formula; symmetry; system; theory; remark; formation energy [eV]; experimental value
Sn4As3; R-3m; neutral As vacancy (site 1 of 2), 28-atom cell, Sn-rich; LDA; doubtful: it includes the strain energy of another functional's geometry; 1.2; -
Ti3NbC2; #44; neutral titanium monovacancy (V_Ti) (site 3 of 3), 24-atom cell, from the pure elements; PBEsol; -; 4.8; -
HfZrO4 (HZO); #115; neutral oxygen monovacancy (V_O) (next to 2 Zr), 24-atom cell, from the pure elements; SevenNet-0 (machine-learned potential); -; 6.2; -
Mo2S3Se; #156; neutral selenium monovacancy (V_Se), 24-atom cell, from the pure elements; PBE+D3(BJ); -; 2.7; -
GaAl6As7; Cm; neutral As-on-Al antisite (site 3 of 6), 42-atom cell, from the pure elements; r2SCAN; doubtful: it includes the strain energy of another functional's geometry; 2.6; -
Al4PAs3; #38; neutral antisite phosphorus on the arsenic sublattice (P_As) (site 2 of 2), 64-atom cell, from the pure elements; PBEsol; -; -0.3; -
AlN (aluminum nitride); -; neutral nitrogen interstitial (N_i), 48-atom cell, Al-rich; PBEsol; -; 7.5; -
FeCoB2; #31; neutral boron monovacancy (V_B) (site 1 of 2), 32-atom cell, from the pure elements; PBEsol; -; 1.5; -
In2AlN3; #8; neutral nitrogen monovacancy (V_N) (site 3 of 6), 24-atom cell, from the pure elements; PBE; doubtful: it includes the strain energy of another functional's geometry; 3.2; -
InGaAl2Se6; #146; neutral lithium interstitial (Li_i), 30-atom cell, from the pure elements; rev-vdW-DF2; doubtful: it includes the strain energy of another functional's geometry; -1.0; -
In3Ga2AlN6; #156; neutral indium monovacancy (V_In) (site 1 of 3), 36-atom cell, from the pure elements; AM05; doubtful: it includes the strain energy of another functional's geometry; 5.9; -
zinc-blende ZrC; F-43m; neutral Zr interstitial, 32-atom cell, C-rich; r2SCAN; -; 4.8; -
ScCu2InO4; #164; neutral indium monovacancy (V_In), under -1% of biaxial strain in the (0001) plane, 32-atom cell, from the pure elements; r2SCAN; doubtful: it includes the strain energy of another functional's geometry; 6.4; -
simple cubic Ge; Pm-3m; neutral Ge vacancy, 32-atom cell, from the pure elements; PET-MAD-S 1.6 (machine-learned potential); -; 0.6; Ge (Fd-3m): vacancy formation energy = 192.9 kJ/mol
PbWO4 (lead tungstate); #15; neutral oxygen interstitial (O_i), 24-atom cell, from the pure elements; LDA; doubtful; 1.5; -
In4GaAlAs6; #1; neutral indium monovacancy (V_In) (site 3 of 4), 24-atom cell, from the pure elements; PBE; doubtful: it includes the strain energy of another functional's geometry; 2.1; -
WAl5; #182; neutral aluminum monovacancy (V_Al) (site 1 of 3), 36-atom cell, Al-rich; LDA; doubtful: it includes the strain energy of another functional's geometry; 1.9; -
BiSbSe3; -; neutral Bi-on-Se antisite (next to 3 Bi) in a sheet, under +1.5% of biaxial strain in its plane, 35-atom cell, from the pure elements; PBEsol; -; 1.5; -
CuPt-ordered InAlP2; -; neutral indium monovacancy (V_In), 28-atom cell, from the pure elements; SevenNet-0 (machine-learned potential); -; 2.4; -
HfPtSe2Te2; -; neutral tellurium monovacancy (V_Te) (next to 1 Hf and 2 Pt) in a sheet, 36-atom cell, from the pure elements; r²SCAN+D3(BJ)-ATM; doubtful: it includes the strain energy of another functional's geometry; 1.2; -
AcH2 (actinium dihydride); #225; neutral actinium monovacancy (V_Ac), 48-atom cell, H-rich; PET-OMat-S (machine-learned potential); -; 0.9; -
BaSrCd4P4; #12; neutral barium interstitial (Ba_i), 30-atom cell, from the pure elements; r2SCAN; -; 1.4; -
WMoSe4; P-6m2; neutral Mo-on-W antisite, under +0.75% of biaxial strain in the (0001) plane, 24-atom cell, from the pure elements; PET-OMat-S+D3(BJ) (machine-learned potential); -; -0.4; -
GaAlO3; R32; neutral Al vacancy, 40-atom cell, from the pure elements; LDA; doubtful: it includes the strain energy of another functional's geometry; 13.0; -
Ga3Al2As2Sb3; #8; neutral aluminum monovacancy (V_Al) (next to 3 As and 1 Sb), 30-atom cell, from the pure elements; r2SCAN; doubtful; 3.6; -
WMo3Te8; #187; neutral antisite tungsten on the molybdenum sublattice (W_Mo) (site 2 of 2), 36-atom cell, from the pure elements; PBE; doubtful: it includes the strain energy of another functional's geometry; 0.4; -
HfTiSi4; P-1; neutral Si vacancy (next to 2 Hf, 2 Si and 4 Ti), 36-atom cell, from the pure elements; r2SCAN; doubtful: it includes the strain energy of another functional's geometry; 0.5; -
demicheleite-(Br) (BiSBr); Pnma; neutral S vacancy, 24-atom cell, from the pure elements; LDA; doubtful: it includes the strain energy of another functional's geometry; 1.7; -
HfTiS4; P-3m1; neutral Ti-on-Hf antisite, 24-atom cell, from the pure elements; LDA; doubtful: it includes the strain energy of another functional's geometry; 0.7; -
ScZrGa2Ge2; #38; neutral antisite scandium on the germanium sublattice (Sc_Ge) (next to 4 Ga, 2 Ge, 4 Sc and 2 Zr), 36-atom cell, from the pure elements; LDA; doubtful: it includes the strain energy of another functional's geometry; 0.1; -
BiFeO2S; #99; neutral antisite iron on the bismuth sublattice (Fe_Bi), 30-atom cell, from the pure elements; LDA; doubtful: it includes the strain energy of another functional's geometry; 1.4; -
GeSi2; #156; neutral silicon monovacancy (V_Si) (site 8 of 8), 36-atom cell, Ge-rich; LDA; -; 3.3; -